crystal; space group; case; method; result
cubic Laves phase Co2Ta; -; -; revTPSS; magnetic moment per atom 0.22 μB/atom
SnRh; Pnma, orthorhombic; +2.4% (100) biaxial strain, out-of-plane dimension fixed; GGA-PBEsol; "average DOS within approximately ±0.2 eV of the Fermi level 0.433 states/eV per atom; elastic strain energy 15.39 meV/atom; average in-plane stress (tensile positive) 5.468 GPa"